DFT results

monoclinic hafnia, complex formed by F on the O site and Sn on the Hf site, charge +1, on the O site with 3 Hf at 2.04 to 2.14 Å, atom: Hf with 6 O at 2.03 to 2.23 Å and 1 F at 2.16 Å, 2.2 Å from the defect
functional: DFT-r2SCAN
Hf Bader charge q (ground state): 2.67 e
defect-induced change in the Bader charge on hafnium: 0.02 e